Task: estimate the r2SCAN on HSE06 geometries result for the point defect Be_Si in beta-silicon carbide (3C polytype, charge -1, spin 1/2, about C3v symmetry, nucleus: C with 3 Si at 1.86 Å, with the most spin) (remark: in a test radical the isotropic part was over 25% off the all-electron value).
Answer: ¹³C isotropic hyperfine parameter a_iso 113 MHz and anisotropic ¹³C HFC A_aniso (A∥ = A_iso + 2A_aniso) 52.8 MHz